Calculated properties

Compound, Space group, Case, Theory, Remark, Result, measured
Al3Ca4Si, Pmm2, "neutral Ca vacancy (next to 5 Al and 2 Si), 32-atom supercell, referenced to the pure elements", r²SCAN, -, defect formation energy 2.56 eV, -
(100) MnPdSrGe2 surface, I-4m2, 8.5-Å-thick slab, HSE, -, net moment 0.68 μB per atom, -
SnCdO3, R3c, -, GGA-PBEsol, -, volume 12.4 Å³ per atom, -
(11-20) InAuCo surface, P3m1, 6.7-Å-thick slab, HSEsol, -, work function 4.51 eV, -
AlSr3O4H, I4/mcm, "neutral Sr vacancy (10-fold site), 36-atom supercell, referenced to the pure elements", MACE-MPA-0+D3(BJ) (machine-learned potential), -, defect formation energy 3.75 eV, -
Hf4In2ScN7, C2/m, "neutral In vacancy, 28-atom supercell, referenced to the pure elements", HSE, doubtful: it includes the strain energy of another functional's geometry, defect formation energy -2.34 eV, -
NiCaBa3, R-3m, "Zn dopant on a Ni site, substituted fraction x = 1/7", LDA, doubtful: it includes the strain energy of another functional's geometry, substitution energy 0.12 eV, -
Ge, P43212, -, r²SCAN, -, lattice constant a 5.949 Å; lattice constant c 7.088 Å, "a = 5.93, c = 6.98 Å (γ-Ge, tetragonal, decompressed from β-Ge)"
Sn2MnTe4, C2/m, "(100) surface, 13.5 Å film", HSE, -, density of states within about 0.2 eV of the Fermi level 0.297 states/eV per atom; spin polarisation near the Fermi level 22.20 %; largest spin moment on one atom 4.322 μB, -
(11-20) Pd4Sc2LaMg surface, R-3m, 9.1-Å-thick slab, r²SCAN, -, work function 3.55 eV, -
MgAg3In3, -, "(0001) film, about 11 Å thick (on the ordered crystal's own axes), with Sn for the outermost In", HSE12+SOC, -, calculated band gap 0.00 eV, -
Be2SbN3, Cmc2_1, -, r²SCAN, -, shear modulus (Hill average) 123.4 GPa; Young's modulus (Hill average) 299.3 GPa; Poisson's ratio (Hill average) 0.213; longitudinal speed of sound in a polycrystal 8.080 km/s; transverse speed of sound in a polycrystal 4.879 km/s; elastic Debye temperature 752.8 K, -
Sc4ZrZn, P4/mmm, "(110) surface, 6.8 Å film", HISS, -, density of states within about 0.2 eV of the Fermi level 1.244 states/eV per atom, -
IrCeSb, Pnma, "neutral Ce vacancy, supercell size: 24 atoms", HSE, -, calculated gap between filled and empty levels 0.000 eV, -
Cd6SeTe5, P1, "neutral O interstitial defect, 24-atom supercell, referenced to the pure elements", HSE, -, defect formation energy 0.07 eV, -
(001) CrLaF6 surface, Fm-3m, 12.6-Å-thick slab, HSE12s, -, electron affinity 3.04 eV, -